Computed values

According to GW (G₀W₀@HSE06), zinc-blende InSb (F-43m) has a calculated E_g of 0.36 eV. As measured, InSb (F-43m) has a band gap of 0.18 eV (cubic, 300 K). According to r2SCAN, Cu3 Li1 O2 (Ibam) has an effective mass of electrons along the crystallographic b axis of 0.19 mₑ, an electron effective mass along c of 0.30 mₑ and an effective mass of electrons along the crystallographic a axis of 0.44 mₑ. According to r²SCAN+rVV10, In1 Se2 Zr1 (P-3m1) has an unscreened plasma energy of the conduction electrons of 3.83 eV, a smallest eigenvalue of the unscreened plasma frequency tensor of 2.85 eV, a lowest bulk plasmon energy of 15.45 eV, a total solar absorptance of an opaque surface of 59 %, a VLT (10 nm film) of 37 % and a hyperbolic bandwidth of 0.00 eV. At the r²SCAN+rVV10 level, Br1 Ga1 I1 (P1) shows a shortest Ga–Br distance of 2.31 Å, a nearest-neighbour spacing d(Ga–Ga) of 2.42 Å and a shortest Ga–I distance of 2.51 Å. At the r2SCAN level, ordered CsBa0.5Sr0.5F3 (P21/c) shows a shortest Sr–F distance of 2.41 Å, a shortest Ba–F distance of 2.57 Å and a shortest Cs–F distance of 3.00 Å. According to r2SCAN, Au6 Ca1 Y2 (P6/mmm) has a bulk modulus B of 88 GPa. According to r²SCAN+U, C1 Mn1 Na2 O7 P1 (P21/m) has an electric field gradient V_zz at Na of -1.05 ×10²¹ V/m², an asymmetry parameter η of the Na EFG tensor of 0.79, a Na quadrupolar coupling magnitude of 2.65 MHz, a highest Na NQR frequency of 1.45 MHz, an electric field gradient V_zz at Mn of 4.04 ×10²¹ V/m² and an asymmetry parameter η of the Mn EFG tensor of 0.03. According to r2SCAN, Ge1 Rh2 Sc1 (I4/mmm) has a shear modulus of 76.8 GPa, a Young's modulus (Y) of 202 GPa, a Poisson's ratio of 0.32, a mass per unit volume of 9.03 g/cc, a bulk modulus of elasticity of 185 GPa and a universal elastic anisotropy index of 0.69. According to r2SCAN, Ag5 Ca4 Cu2 (P2/m) has a hyperbolic bandwidth of 0.00 eV and an average interband contribution to Im(ε) in the 800–2500 nm range of 31. At the r2SCAN level, Au6 Cu2 Ga1 (P42/mnm) shows an average interband contribution to Im(ε) in the 800–2500 nm range of 39. At the r2SCAN level, WPd4Ag (Pmmm) shows a DOS at E_F of 0.50 per eV per atom. At the r²SCAN+rVV10 level, ordered Hg0.5Zn0.5I (Cmme) shows a shortest Zn–I distance of 2.62 Å and a shortest Hg–I distance of 3.76 Å. According to r2SCAN, Al3 Mn1 Sr1 (Pm-3m) has a magnetic moment of 0.00 μB/atom. At the HSE06 level, C2 Cs1 In1 O6 (R-3) shows a calculated E_g^dir of 5.85 eV and a calculated electronic band gap E_g with SOC included of 5.30 eV. At the r2SCAN level, Y3MgIn2 (Cmmm) shows an ε″ (interband, 3 eV) of 11 and an ε″ (interband, 5 eV) of 5.2. At the r2SCAN level, Mn2 Ta1 Zr1 (P4/mmm) shows a volume scaling exponent of the magnetic moment of 6.04 and a bulk modulus of elasticity of 188 GPa. At the r²SCAN+U shifted to the HSE06 gap level, Cs2 Mn1 O8 Zr3 (R3m) shows a refractive index n (λ → ∞) of 1.84, a high-frequency dielectric constant of 3.37, a refractive index n (λ = 589 nm) of 1.87, a birefringence Δn at long wavelengths of 0.122, a Δn at 589 nm of 0.133 and a reciprocal dispersive power of 34. According to r²SCAN+rVV10, Ba1 Pd1 Se3 Th1 (Cmcm) has a shortest Pd–Se distance of 2.59 Å, a shortest Th–Se distance of 2.89 Å and a shortest Ba–Se distance of 3.20 Å. At the r2SCAN level, Ni4 Pd1 Sc5 (P4/mmm) shows an ε″ (interband, 3 eV) of 11 and an ε″ (interband, 5 eV) of 11. At the r2SCAN level, Mg5CrRh6 (Immm) shows a bulk modulus B of 138 GPa. According to r2SCAN, Ca12Pd6Bi (Im-3) has an avg. Bader vol. (Ca) of 17.9 Å³, an avg. Bader vol. (Pd) of 41.6 Å³ and an avg. Bader vol. (Bi) of 68.4 Å³. At the r2SCAN level, PbNbS2 (P63/mmc) shows a C_abs/V of a small sphere in water (400–700 nm) of 14 μm²/μm³ and a C_abs/V of a small sphere in water (700–1350 nm) of 8.8 μm²/μm³. At the r2SCAN level, Ca4 Ga3 Mg1 (P4/mmm) (remark: metallic, and in good metals electrons carry most of the heat) shows a B/G ratio of 1.47, a longitudinal sound velocity of 4.70 km/s, a S-wave velocity V_S of 2.81 km/s, a mean sound speed of 3.11 km/s, a Debye temperature T_D of 315 K and a minimum lattice thermal conductivity of 0.66 W/mK. At the r2SCAN level, Mg3 Rh1 Y3 Zn2 (P-62m) shows an intraband plasma frequency of 3.54 eV, a Fermi velocity v_F (rms) of 3.14 ×10⁵ m/s, an interconnect figure of merit ρλ of 13.5 ×10⁻¹⁶ Ω m², a lowest Drude plasma frequency of 3.05 eV, a largest intraband plasma frequency of 4.36 eV and a ρ × λ (best axis) of 8.80 ×10⁻¹⁶ Ω m². At the r2SCAN level, Ge2 In3 Rh1 Sc3 (P-62m) shows a bulk modulus B of 98 GPa. According to r2SCAN, Ag1 S2 V1 (P-6m2) has an n-type DOS effective mass of 1.1 mₑ, a conduction-band effective DOS at 300 K of 2.8e+19 per cm³, an energy separation to the next conduction band of the same spin of 0.84 eV, a m_h* of 1.7 mₑ, a density-of-states mass m_d* for holes of 5.1 mₑ and a valence band effective density of states N_v at 300 K of 2.9e+20 per cm³. According to r2SCAN, AgBeAsO4 (I-4) has an effective mass of conduction electrons within the a–b plane of 0.41 mₑ and an electron effective mass along c of 0.43 mₑ. According to HSE06, Cs2 Pb1 Se1 Te1 (P21/m) has a calculated E_g of 1.60 eV. At the r2SCAN level, Ce1 Cr4 S8 (R-3m) shows a valence band effective density of states N_v at 300 K of 5.9e+20 per cm³, a ΔE to next VB (same spin) of 0.00 eV and an energy distance to the opposite-spin VBM of 0.25 eV. At the r2SCAN level, Al1 La1 Ni1 Pd1 (P-3m1) shows a number of 4d electrons per palladium atom in filled states of 9.3, a palladium 4d band centre (filled states only, Fermi level at zero) of -3.62 eV, a number of 3p electrons per aluminum atom in filled states of 2.2 and an aluminum 3p band centre (filled states only, Fermi level at zero) of -2.84 eV. According to r2SCAN, Au4 Fr1 Rb3 (R-3m) has a heat of formation of -0.29 eV per atom. At the r2SCAN level, La1 Pt2 Zn3 (P6/mmm) shows an unscreened plasma energy of the conduction electrons of 5.94 eV, a smallest eigenvalue of the unscreened plasma frequency tensor of 4.29 eV, a lowest bulk plasmon energy of 12.09 eV, a quasi-static Q_LSPR (−ε_1/ε_2) at 633 nm of 0.91, a total solar absorptance of an opaque surface of 33 % and a VLT (10 nm film) of 45 %.